First-principles data

Task: estimate the r2SCAN + harmonic transition-state theory result for O vacancy near the amorphous HfO2/amorphous InGaZn4O7 interface (2.9 Å into the amorphous InGaZn4O7 from interface 2, total charge +2, reaction: H in the O vacancy + H on a nearby anion → the vacancy + H2) (remark: one path at one site in one model; the reactants have a lower arrangement; only H's modes are counted; no tunnelling; not checked against measurements).
Answer: KIE (kH/kD) of the forward reaction at 125 °C 3.3 and KIE (kH/kD) of the forward reaction at 400 °C 2.2

Q: What does r2SCAN + harmonic transition-state theory give for a Si dangling bond (backed by three Si, a model of the Pb1 centre) near the interface of SiO2/Si(001) interface (model 2) (1.1 Å into the Si from interface 2, total charge +1, reaction: Si-H + H in a bond of the channel → bare Si + H2) (remark: one path at one site in one model; only H's modes are counted; no tunnelling; the same calculation in HSE06 missed its lab check)?
A: The KIE (kH/kD) of the forward reaction at 125 °C is 2.0, the KIE (kH/kD) of the forward reaction at 400 °C is 1.7, the reverse H/D kinetic isotope effect at 125 °C is 2.3 and the reverse H/D kinetic isotope effect at 400 °C is 2.1.

Q: What does r2SCAN + harmonic transition-state theory give for a C3≡Si• dangling bond near the SiO2/4H-SiC(11-20) interface (0.8 Å into the 4H-SiC from interface 2, total charge 0, reaction: Si-H → bare Si + H in a nearby bond) (remark: one path at one site in one model; the bonds that change differ from those named; an end point may not be fully relaxed; a higher saddle may be missing; more than one step, with one saddle converged; only H's modes are counted; no tunnelling; the same calculation in HSE06 missed its lab check)?
A: The KIE (kH/kD) of the forward reaction at 125 °C is 1.1 and the KIE (kH/kD) of the forward reaction at 400 °C is 1.2.

Q: What does r2SCAN + harmonic transition-state theory give for a near-interface Si dangling bond backed by three Si, HfO2 on Si(001) (0.7 Å into the Si from interface 2, the lower (001) face of Si against HfO2, total charge +1, reaction: Si-H + H in a bond of the channel → bare Si + H2) (remark: one path at one site in one model; only H's modes are counted; no tunnelling; the same calculation in HSE06 missed its lab check)?
A: The KIE (kH/kD) of the forward reaction at 125 °C is 1.9, the KIE (kH/kD) of the forward reaction at 400 °C is 1.6, the reverse H/D kinetic isotope effect at 125 °C is 2.5 and the reverse H/D kinetic isotope effect at 400 °C is 2.2.

Q: What does r2SCAN + harmonic transition-state theory give for a Si dangling bond (backed by three Si) near the interface of Al2O3 on Si(001) (0.9 Å into the Si from interface 1, the upper (001) face of Si against Al2O3, total charge 0, reaction: Si-H + H2O → Si-OH + H2) (remark: one path at one site in one model; a route with other bond changes is lower; only H's modes are counted; no tunnelling; not checked against measurements)?
A: The KIE (kH/kD) of the forward reaction at 125 °C is 4.4, the KIE (kH/kD) of the forward reaction at 400 °C is 2.6, the reverse H/D kinetic isotope effect at 125 °C is 2.3 and the reverse H/D kinetic isotope effect at 400 °C is 2.1.

Task: estimate the r2SCAN + harmonic transition-state theory result for an O vacancy near the interface between amorphous Al2O3 and bixbyite In2O3(001), Al2O3 on top (4.8 Å into the bixbyite In2O3 from interface 2, total charge 0, reaction: the O vacancy + H2 → 2 H on its cations) (remark: one path at one site in one model; only H's modes are counted; no tunnelling; not checked against measurements).
Answer: KIE (kH/kD) of the forward reaction at 125 °C 4.7, KIE (kH/kD) of the forward reaction at 400 °C 2.8, reverse H/D kinetic isotope effect at 125 °C 1.9 and reverse H/D kinetic isotope effect at 400 °C 1.6

Task: estimate the r2SCAN + harmonic transition-state theory result for a Si dangling bond back-bonded to three O atoms near the interface of SiO2 on Si0.5Ge0.5(001) strained to Si (3.6 Å into the amorphous SiO2 from interface 2, total charge 0, reaction: Si• + HF → Si-F + H) (remark: one path at one site in one model; the released atom ends up bonded, not free; more than one step, with one saddle converged; only H's modes are counted; no tunnelling; not checked against measurements).
Answer: KIE (kH/kD) of the forward reaction at 125 °C 4.7 and KIE (kH/kD) of the forward reaction at 400 °C 2.6

Q: What does r2SCAN + harmonic transition-state theory give for O vacancy near the amorphous HfO2/amorphous InGa3Zn2O8 interface (6.3 Å into the amorphous InGa3Zn2O8 from interface 1, total charge +2, reaction: H in the O vacancy + H on a nearby anion → the vacancy + H2) (remark: one path at one site in one model; the H2 is bound to the site; a doubtful saddle; no saddle lies above both ends; only H's modes are counted; no tunnelling; not checked against measurements)?
A: The KIE (kH/kD) of the forward reaction at 125 °C is 1.9 and the KIE (kH/kD) of the forward reaction at 400 °C is 1.3.

Task: estimate the r2SCAN + harmonic transition-state theory result for oxygen vacancy near the interface of silicon (001) with HfSiO4 (0.4 Å into the amorphous HfSiO4 from interface 1, the upper (001) face of Si against HfSiO4, total charge +1, reaction: H in the O vacancy → the vacancy + H on a nearby anion) (remark: one path at one site in one model; only H's modes are counted; no tunnelling; not checked against measurements).
Answer: KIE (kH/kD) of the forward reaction at 125 °C 1.8 and KIE (kH/kD) of the forward reaction at 400 °C 1.6

Q: What does r2SCAN + harmonic transition-state theory give for an O vacancy near the interface of amorphous Al2O3 on amorphous InGaZn4O7 (0.1 Å into the amorphous Al2O3 from interface 1, total charge +1, reaction: H in the O vacancy → the vacancy + H on a nearby anion) (remark: one path at one site in one model; only H's modes are counted; no tunnelling; not checked against measurements)?
A: The KIE (kH/kD) of the forward reaction at 125 °C is 1.6, the KIE (kH/kD) of the forward reaction at 400 °C is 1.5, the reverse H/D kinetic isotope effect at 125 °C is 4.9 and the reverse H/D kinetic isotope effect at 400 °C is 2.7.

Q: What does r2SCAN + harmonic transition-state theory give for a near-interface Ge dangling bond backed by three Ge, GeO2 on Ge(001) (1.5 Å into the Ge from interface 2, total charge 0, reaction: Ge-H → bare Ge + H in a nearby bond) (remark: one path at one site in one model; may include a change elsewhere in the stack; more than one step, with one saddle converged; only H's modes are counted, with one too many at the saddle; no tunnelling; not checked against measurements)?
A: The KIE (kH/kD) of the forward reaction at 125 °C is 1.2 and the KIE (kH/kD) of the forward reaction at 400 °C is 1.1.

Q: What does r2SCAN + harmonic transition-state theory give for an N dangling bond (backed by three Ga) near the interface of Al2O3 on Al0.25Ga0.75N(0001) (1.0 Å into the Al0.25Ga0.75N from interface 2, the N face, (000-1), of Al0.25Ga0.75N against Al2O3, total charge +1, reaction: among the atoms of N-H + H on an anion, a step that breaks N-H and O-H and forms N-H and O-H) (remark: one path at one site in one model; a more direct path may be much lower; a higher saddle may be missing; only H's modes are counted; no tunnelling; not checked against measurements)?
A: The KIE (kH/kD) of the forward reaction at 125 °C is 1.6, the KIE (kH/kD) of the forward reaction at 400 °C is 1.5, the reverse H/D kinetic isotope effect at 125 °C is 1.6 and the reverse H/D kinetic isotope effect at 400 °C is 1.5.